Computed values

- 3R-molybdenum(IV) sulfide [R3m], Er on the Mo site: r²SCAN+rVV10 number of unpaired electrons outside 4f shells in charge state -1 0.0, number of unpaired electrons outside 4f shells in charge state -2 1, number of unpaired electrons outside 4f shells in charge state -3 0.0